First-principles data

Q: What does binary-encounter-Bethe (BEB) theory on Hartree-Fock orbitals with an ωB97M-V threshold give for gaseous Ni(CNMe) (name: (methyl isocyanide)nickel) (remark: not checked against measurements; its ionization threshold is unsure; Hartree-Fock's electronic state may differ from DFT's)?
A: The Maxwell-averaged electron ionisation rate coefficient ⟨σv⟩ at T_e = 2 eV is 1.1e-15 m³/s, the Maxwell-averaged electron ionisation rate coefficient ⟨σv⟩ at T_e = 3 eV is 4.4e-15 m³/s, the Maxwell-averaged electron ionisation rate coefficient ⟨σv⟩ at T_e = 5 eV is 1.7e-14 m³/s and the Maxwell-averaged electron ionisation rate coefficient ⟨σv⟩ at T_e = 10 eV is 6.5e-14 m³/s.

Task: estimate the transition-state theory on optB88-vdW//r²SCAN+rVV10 result for the reaction Ru(chd)(CO)3 → C9H7O3Ru* + H* (by C-H scission; Ru(chd)(CO)3 = tricarbonyl(1,3-cyclohexadiene)ruthenium) at a full inhibitor layer of pyridine (bound by pyridine → pyridine*; 2.5 per nm²) on bare Ru(0001) slab (lateral cell area 1.57 nm², under 10 Pa of gas) (remark: not checked against measurements; the inhibitors move aside, over an unknown barrier; with estimated vibrations).
Answer: log10 of the rate constant from the adsorbed state in s⁻¹ at 250 °C -5.2

Q: What does r²SCAN with a full core hole give for an O atom (of a hydroxyl; neighbours Zn at 2.10 Å (which has 4 O), In at 2.25 Å (6 O), In at 2.32 Å (6 O); H at 0.973 Å; 0.97 Å from the defect) at interstitial H (charge +1; as a hydroxyl; nearest metals Zn at 2.3 Å, Zn at 2.5 Å, In at 2.5 Å, In at 2.7 Å and In at 2.9 Å) in amorphous 5:1:6 indium-gallium-zinc oxide (broadening of 1 eV, energy axis shifted so the ZnO peak matches experiment) (remark: not checked against measurements; a learned potential made the glass)?
A: The O K-edge absorption intensity at the top of peak 1 of 2 (as a cross section) is 1.35 Mb and the O K-edge XANES peak height (absolute cross section, 2nd of 2 peaks) is 1.13 Mb.

Q: What does rev-vdW-DF2 give for the band of the antisymmetric N-C stretch of CH3 bonded to N (mixed with the rock of CH3 bonded to N; the higher in wavenumber of 2 such; one mode per cell) at the reacting site before the step O-Hf(C5H5)(NMe2)2* → O-HfH(C5H5)(NMe2)* + MeN=CH2 (earlier: HfCp(NMe2)3 binds at O-H and loses NMe2 as HNMe2) on hydroxylated (101) face of α-cristobalite SiO2 with 4.9 OH nm⁻² present as single silanols (1.6 nm² per periodic cell) (remark: not checked against measurements)?
A: The out-of-plane IR intensity per cell is 10 km/mol.